DFT results

With r2SCAN+rVV10, we obtain for a wurtzite Al0.67Sc0.33N(0001) thin-film capacitor with its top and bottom Mo(110) electrodes shorted together (8 cation planes thick, ordered alloy with zigzag chains of the rarer cation, bcc Mo strained to fit the film, abrupt single-domain model, with Sc in place of all the outermost cations at its top interface, polarized away from the top interface, at the interface that the polarization points away from) (remark: not checked against measurements; the film reconstructed here) a number of contacts per unit area between film N and electrode Mo atoms of 22.9 per nm², a smallest interatomic separation between film-side N and electrode-side Mo of 2.05 angstrom, a mean separation of film N and electrode Mo atoms in contact across the interface of 2.20 angstrom, a number of contacts per unit area between film Sc and electrode Mo atoms of 38.6 per nm², a smallest interatomic separation between film-side Sc and electrode-side Mo of 2.75 angstrom and a mean separation of film Sc and electrode Mo atoms in contact across the interface of 3.24 angstrom.
Calculations on an O atom (neighbours Ga at 1.82 Å (which has 4 O), Ga at 1.85 Å (4 O), In at 2.17 Å (5 O)) in amorphous In-Ga-Zn-O (In:Ga:Zn = 3:1:2) (defect-free, melt-quenched sample 5, broadened by 1 eV, energy scale aligned to the experimental peak of ZnO) with r2SCAN with a full core hole (remark: not checked against measurements; a learned potential made the glass) yield a cross section at the 1st of 2 maxima in the O K-edge NEXAFS spectrum of 1.23 Mb and an oxygen K-edge photoabsorption cross section at peak 2 of 2 of 0.34 Mb.
Calculations on a V_O–H complex near the interface of Al2O3 with As-terminated In0.5Ga0.5As(001) (1.8 Å from the upper As-terminated (001) face of In0.5Ga0.5As, interface 1, into amorphous Al2O3) with DFT-r2SCAN (remark: one site in one model; not checked against measurements) yield a dissociation energy for release of a free H atom, defect charge q = 0 in both initial and final states of 2.55 eV, a dissociation energy for release of a free H atom, defect charge q = -1 in both initial and final states of 3.25 eV, a H BE w.r.t. isolated atom (Fermi level at In0.5Ga0.5As VB maximum, positive = bound) of 2.88 eV, an E_bind(H) (isolated-atom reference, exothermic positive, EF at midgap of In0.5Ga0.5As) of 2.78 eV and an Eb vs. free H atom (EF = Ec of In0.5Ga0.5As, > 0 if bound) of 2.68 eV.
With LDA on r2SCAN+rVV10 geometries, we obtain for a shorted capacitor of polar (Pca21) Hf0.5Zr0.5O2 (111) between Rh(111) electrodes (6 cation planes thick, ordered alloy, fcc Rh strained to fit the film, abrupt single-domain model, polarization counted from cubic fluorite, with 1/2 H added for each outermost cation at its top interface) (remark: not checked against measurements) an interface-averaged electron Schottky barrier in the up-polarized state minus that in the down-polarized state of -0.05 eV and an energy difference between the two polarisation directions (upward minus downward) of -0.24 J/m2.